DFT results

Crystal & Symmetry & System & Theory & Result \\
\hline
Al5BN3As3 & P3m1 & - & mBEEF & density of states within about 0.4 eV of the Fermi level 0.069 states/eV per atom \\
HfFe4Pt & F-43m & neutral Hf vacancy, 24-atom cell & MS-B86bl & density of states within about 0.4 eV of the Fermi level 0.787 states/eV per atom; spin polarisation near the Fermi level -36.50 %; largest spin moment on one atom 2.562 μB \\
YZr4Ru5 & P4/mmm & Sc substituting for Y, 1 in 4 & r²SCAN & density of states within about 0.4 eV of the Fermi level 0.281 states/eV per atom \\
trigonal Nb₂CN & P3m1 & - & HSE & density of states within about 0.4 eV of the Fermi level 0.299 states/eV per atom \\
Y4PtAl3 & Pmm2 & Cu substituting for Pt, 1 in 4 & HSE & density of states within about 0.4 eV of the Fermi level 0.605 states/eV per atom \\
rhombohedral Sn₃Te₄ & R-3m & neutral tellurium antisite on the tin site (site 2 of 2), supercell of 28 atoms & rVV10 & density of states within about 0.4 eV of the Fermi level 0.513 states/eV per atom \\
CaCuSb & P63/mmc & neutral Ca vacancy, 24-atom cell & r²SCAN & density of states within about 0.4 eV of the Fermi level 0.329 states/eV per atom \\
tetragonal Ba₂MgGa₄Al₃ & P-4m2 & neutral magnesium antisite on the barium site, supercell of 30 atoms & r²SCAN & density of states within about 0.4 eV of the Fermi level 0.311 states/eV per atom \\
trigonal In₃N₂As & P3m1 & phosphorus dopant on a nitrogen site (site 1 of 2), 1/8 substitution & vdW-DF-cx & density of states within about 0.4 eV of the Fermi level 0.140 states/eV per atom \\
orthorhombic La₂Pt₅Zn₅ & Pmmm & neutral lanthanum vacancy defect (next to 10 Pt and 8 Zn), supercell of 24 atoms & r2SCAN+SOC & density of states within about 0.4 eV of the Fermi level 0.415 states/eV per atom \\
orthorhombic Sc₄CP₂ & Pbam & - & r2SCAN+D3(BJ) & density of states within about 0.4 eV of the Fermi level 0.612 states/eV per atom \\
hexagonal MoNi₃ & P6₃/mmc & neutral nickel vacancy defect, supercell of 24 atoms & HSE & density of states within about 0.4 eV of the Fermi level 0.643 states/eV per atom \\
monoclinic Au₂Ag₇Ga₂ & C2/m & - & BEEF-vdW & density of states within about 0.4 eV of the Fermi level 0.272 states/eV per atom \\
rhombohedral Ta₄MoSSe₉ & R3m & neutral sulfur antisite on the selenium site (site 1 of 9), supercell of 45 atoms & HSE12s & density of states within about 0.4 eV of the Fermi level 0.459 states/eV per atom \\
hexagonal TiNbGaC & P-6m2 & neutral gallium vacancy defect (next to 6 Ga and 6 Ti), supercell of 32 atoms & r2SCAN+SOC & density of states within about 0.4 eV of the Fermi level 0.386 states/eV per atom \\
Sn2Si5C6Ge & Cm & Ga substituting for Si (site 2 of 5), 6.67% Ga & r²SCAN & density of states within about 0.4 eV of the Fermi level 0.076 states/eV per atom \\
LaPd6Bi & P4/mmm & - & optB88-vdW & density of states within about 0.4 eV of the Fermi level 0.380 states/eV per atom \\
tetragonal Ti₂WNi & P4/mmm & neutral nickel antisite on the titanium site, supercell of 32 atoms & GGA-PBEsol & density of states within about 0.4 eV of the Fermi level 0.981 states/eV per atom \\
TaMoS4 & P1 & - & HSE06+D3(BJ) & density of states within about 0.4 eV of the Fermi level 0.332 states/eV per atom \\
tetragonal Re₂WNi₁₂ & I4/m & - & HISS+SOC & density of states within about 0.4 eV of the Fermi level 0.442 states/eV per atom \\
Si3C & P-3m1 & - & GGA-PBEsol & density of states within about 0.4 eV of the Fermi level 0.216 states/eV per atom \\
monoclinic Y₄SiPTe₂ & P2/m & neutral carbon interstitial, supercell of 32 atoms & r2SCAN+SOC & density of states within about 0.4 eV of the Fermi level 0.286 states/eV per atom \\
orthorhombic ScMoNi₆ & Pmm2 & chromium dopant on a molybdenum site, 1/4 substitution & BEEF-vdW & density of states within about 0.4 eV of the Fermi level 0.907 states/eV per atom; spin polarisation near the Fermi level 6.17 %; net spin moment of the cell 2.548 μB; largest spin moment on one atom 2.120 μB \\
tetragonal Sc₃PdAg₂ & P4/mmm & - & r²SCAN & density of states within about 0.4 eV of the Fermi level 0.782 states/eV per atom \\